According to r2SCAN+rVV10, a surface Mg atom (bonded to 4 O, and to O of the adsorbate; level with the adsorbate-free surface's top heavy atom; one of 3 alike) beside intact adsorbed Mo(CO)6 on clean MgO(100) (surface coverage 0.71 nm⁻²) (remark: a bond of the surface opens) has a min. Mg-O bond distance of 2.00 Å, a largest bonded Mg–O distance of 2.08 Å and a d(Mg–O_ads) of 2.26 Å.